Simulation summary

According to WC, a sheet of MnCrO4 has a WF of 7.19 eV.